First-principles data

The reaction O-H* + Hf(OiPr)4 → O-Hf(OiPr)3* + iPrOH (Hf(OiPr)4 = tetraisopropoxohafnium) on wurtzite CoO(0001) with 5.7 bridging OH per nm² (a model of cobalt's native oxide) (1.40 nm² cell, gas at 10 Pa) was studied in transition-state theory on r2SCAN+rVV10 (remark: this method missed its lab check on sticking probabilities; includes a rearrangement of the surface), where its log10 of the net rate per site in s⁻¹, ignoring competing reactions (150 °C) equals 4.1, its log10 of the net rate per site in s⁻¹, ignoring competing reactions (250 °C) equals 4.1, its log10 of the net rate per site in s⁻¹, ignoring competing reactions (350 °C) equals 4.0 and its log10 of the net rate per site in s⁻¹, ignoring competing reactions (450 °C) equals 4.0.